DFT results

Task: estimate the r²SCAN result for molybdenum at the Σ13 (31-40)[0001] symmetric tilt boundary of hexagonal close-packed Ru (replacing the least crowded ruthenium atom, one solute atom for every 0.83 nm²) (remark: this method missed its lab check).
Answer: segregation energy from a substitutional site in bulk Ru (negative if bound) -0.38 eV